At the PBEsol on HSE06 geometries level, the B–C complex (B(Al)–C(N)) in aluminum nitride (charge +2, spin 1/2, about Cs symmetry, nucleus: N with 1 C at 1.53 Å and 3 Al at 1.88 to 2.02 Å, 1.53 Å from the atom with the most spin) shows an isotropic hyperfine parameter A_iso of ¹⁴N of -0.99 MHz, a nitrogen-14 anisotropic hyperfine parameter (A∥ − a)/2 of 4.61 MHz, an e²Qq/h (¹⁴N) of 3.28 MHz and a Voronoi atomic spin population ρ of 0.087 electrons.